Simulation summary

Compound & System & Method & Remark & Infrared intensity per cell for polarization perpendicular to the surface [km/mol] \\
\hline
SiO$_2$(101) (α-cristobalite, 4.9 single silanols/nm²) & band of the Si-O stretch of OH bonded to Si (mixed with the bend of OH bonded to Si; motion of the slab's own bonds; 7 modes per cell) at the reacting site before the step O-SiMe3* + BCl3 → O-BCl2* + SiMe3Cl (earlier: SiMe3(NMe2) binds at O-H and loses NMe2 as HNMe2), 1.6 nm² surface cell & rev-vdW-DF2 & not checked against measurements & 490 \\